Calculated properties

We ran hybrid DFT (HSE06) on the (1 1 0) surface of Zr3Te in P4/mmm (5.2 Å thick) and found that its density of states within about 0.2 eV of the Fermi level is 0.945 states/eV per atom.
When CaRhSi in P4/nmm is calculated with hybrid DFT (HSE06), the density of states within about 0.2 eV of the Fermi level is 0.362 states/eV per atom.
When the (1 1 0) surface of NbW2Mo in F-43m (4.5 Å thick) is calculated with DFT (r2SCAN) (remark: doubtful), the density of states within about 0.2 eV of the Fermi level is 0.834 states/eV per atom.
When the (110) surface of Mg3Au4Zn in P4/mmm (9.2 Å film) is calculated with vdW-DF2, the density of states within about 0.2 eV of the Fermi level is 0.347 states/eV per atom.
We ran HSE06+D3(BJ) on HfTaSe2Te2 in Cm and found that its density of states within about 0.2 eV of the Fermi level is 0.354 states/eV per atom.
When the (110) surface of ZrAuZn2 in Fm-3m (6.7 Å film) is calculated with optB88-vdW, the density of states within about 0.2 eV of the Fermi level is 0.645 states/eV per atom.
When Zr3ZnIn2 in P4/mmm is calculated with DFT (PBEsol), the density of states within about 0.2 eV of the Fermi level is 0.721 states/eV per atom, the shear modulus (Hill average) is 51.18 GPa, the Young's modulus (Hill average) is 132.4 GPa, the elastic constant C11 is 159.4 GPa, the elastic constant C12 is 73.88 GPa and the elastic constant C13 is 85.71 GPa.
We ran N12 on the (1 0 0) surface of Sc4RuCo in I422 (15.6 Å thick) and found that its density of states within about 0.2 eV of the Fermi level is 0.968 states/eV per atom.
When a freestanding sheet of ZrTe2 in R-3m (2-layer-thick film) is calculated with MS-PBEl, the density of states within about 0.2 eV of the Fermi level is 0.259 states/eV per atom.
We ran DFT (PBEsol) on the (10-10) surface of Ti2PtAl3 in P63/mmc (8.9 Å thick) and found that its density of states within about 0.2 eV of the Fermi level is 0.931 states/eV per atom, its spin polarisation near the Fermi level is -13.06 % and its largest spin moment on one atom is 0.445 μB.
We ran GAM on the (0 1 0) surface of Au4Cu5Zn in C2/m (5.8 Å thick) and found that its density of states within about 0.2 eV of the Fermi level is 0.340 states/eV per atom.
When the (11-20) surface of BaSrPtZn in R3m (4.4 Å film) is calculated with r2SCAN+SOC, the density of states within about 0.2 eV of the Fermi level is 0.366 states/eV per atom.
When the (1 0 1) surface of Ti4CoGe3 in I4/mcm (6.6 Å thick) is calculated with DFT (r2SCAN), the density of states within about 0.2 eV of the Fermi level is 0.987 states/eV per atom.
We ran DFT (r2SCAN) on the (11-20) surface of PdPtGe in P3m1 (6.1 Å thick) and found that its density of states within about 0.2 eV of the Fermi level is 0.569 states/eV per atom.
We ran r2SCAN+SOC on the (0 1 0) surface of Y6PdCu5 in Cmmm (14.6 Å thick) and found that its density of states within about 0.2 eV of the Fermi level is 0.723 states/eV per atom.
When the (0 0 1) surface of Co4Ni in Immm (12.2 Å thick) is calculated with DFT (PBEsol), the density of states within about 0.2 eV of the Fermi level is 1.179 states/eV per atom, the spin polarisation near the Fermi level is -75.22 % and the largest spin moment on one atom is 1.860 μB.
We ran MVS on a film, in (110) orientation, of MgLaYAl (approximately 8 Å thick, with Ce on the outermost La sites) and found that its density of states within about 0.2 eV of the Fermi level is 0.583 states/eV per atom, its spin polarisation near the Fermi level is 32.60 % and its largest spin moment on one atom is 1.251 μB.
When the (0001) surface of Mg3YZn3 in P63/m (9.1 Å thick) is calculated with DFT (r2SCAN) (remark: doubtful), the density of states within about 0.2 eV of the Fermi level is 0.641 states/eV per atom.
We ran DFT (r2SCAN) on a (101) film of Ta5Nb2 (about 10 Å thick ({710} on the underlying cubic axes)) and found that its density of states within about 0.2 eV of the Fermi level is 0.992 states/eV per atom.
When the (0 1 0) surface of NbRu2NiAl2 in Amm2 (6.3 Å thick) is calculated with DFT-LDA, the density of states within about 0.2 eV of the Fermi level is 0.735 states/eV per atom.
When the (1 0 0) surface of SrAgAl2Si in Imm2 (6.3 Å thick) is calculated with HISS+SOC (remark: doubtful), the density of states within about 0.2 eV of the Fermi level is 0.429 states/eV per atom.
We ran optB88-vdW on the (1 0 0) surface of Y2IrSi2 in P4/mbm (9.7 Å thick) and found that its density of states within about 0.2 eV of the Fermi level is 0.675 states/eV per atom.
When NbF4 in I4/mmm is calculated with HSE06+D3(BJ), the density of states within about 0.2 eV of the Fermi level is 0.263 states/eV per atom.
We ran DFT (PBEsol) on Au2CuZn4 in R-3m and found that its density of states within about 0.2 eV of the Fermi level is 0.269 states/eV per atom.
When a film, in (010) orientation, of Ta3Mo2Rh (approximately 13 Å thick, {110} in cubic notation, with manganese replacing the outermost molybdenum) is calculated with DFT (PBEsol), the density of states within about 0.2 eV of the Fermi level is 0.804 states/eV per atom.
When Mo2AsS2 in P21/m is calculated with DFT (PBEsol), the density of states within about 0.2 eV of the Fermi level is 0.353 states/eV per atom, the shear modulus (Hill average) is 66.25 GPa, the Young's modulus (Hill average) is 167.1 GPa, the Poisson's ratio (Hill average) is 0.261, the longitudinal speed of sound in a polycrystal is 5.560 km/s and the transverse speed of sound in a polycrystal is 3.160 km/s.
When the (1 1 0) surface of NbPd3Zn2 in P4/mmm (4.0 Å thick) is calculated with optPBE-vdW, the density of states within about 0.2 eV of the Fermi level is 0.798 states/eV per atom.
When Ag2CuInS4 in I-4 is calculated with DFT (r2SCAN), the density of states within about 0.2 eV of the Fermi level is 0.736 states/eV per atom.
We ran HISS on TiMo8 in I4/mmm and found that its density of states within about 0.2 eV of the Fermi level is 0.348 states/eV per atom.
We ran hybrid DFT (HSE06) on the (100) surface of WPd3 in Pmmn (6.8 Å film) and found that its density of states within about 0.2 eV of the Fermi level is 0.669 states/eV per atom.
When the (1 1 0) surface of MnRuIrGe in F-43m (8.5 Å thick) is calculated with hybrid DFT (HSE06), the density of states within about 0.2 eV of the Fermi level is 0.412 states/eV per atom, the spin polarisation near the Fermi level is 24.67 % and the largest spin moment on one atom is 4.342 μB.
When TiFeCoSn in F-43m is calculated with DFT (r2SCAN) (remark: doubtful), the density of states within about 0.2 eV of the Fermi level is 0.931 states/eV per atom, the mean Fermi velocity is 2.039 10⁵ m/s, the spin polarisation near the Fermi level is -40.87 % and the largest spin moment on one atom is 1.806 μB.